First-principles data

CH3 adsorbed on Rh(211) precovered with 1.7 (Cp) per nm² (1.78 nm² cell) was studied in RPBE//rev-vdW-DF2 (remark: the same calculation in rev-vdW-DF2 missed its lab check on clean surfaces; the search may have missed a lower arrangement of the layer; the clean surface's cell may differ in width), where its change in adsorption energy from the clean surface (positive if weaker) equals 0.07 eV. Within r2SCAN+rVV10//rev-vdW-DF2, O adatom on Ir(211) with a preadsorbed methylcyclopentadienyl coverage of 1.6 nm⁻² (A = 1.82 nm²) (remark: the same calculation in rev-vdW-DF2 missed its lab check on clean surfaces; the clean surface's cell may differ in width) is found to have a change in adsorption energy from the clean surface (positive if weaker) of 0.00 eV. Ru(CH3)Cp(CO)2 adsorbed on Ru(0001) precovered with 10.1 O per nm² (1.59 nm² cell) was studied in optB88-vdW//rev-vdW-DF2 (remark: the same calculation in rev-vdW-DF2 missed its lab check on clean surfaces; it may split as it lands), where its change in adsorption energy from the clean surface (positive if weaker) equals 1.44 eV. Within rev-vdW-DF2, MoOCl3 adsorbed on Mo(110) already carrying 14.3 Zn adatoms per square nanometre (A = 1.12 nm²) (remark: this method missed its lab check on clean surfaces; an adsorbed state may be short-lived; it may split as it lands) is found to have a change in adsorption energy from the clean surface (positive if weaker) of 3.57 eV. Within r2SCAN+rVV10//rev-vdW-DF2, MoOCl4 on Si-terminated Mo3Si(110) with 5.2 I atoms per nm² preadsorbed (A = 1.35 nm²) (remark: the same calculation in rev-vdW-DF2 missed its lab check on clean surfaces; it binds differently on the clean surface) is found to have a change in adsorption energy from the clean surface (positive if weaker) of 1.00 eV.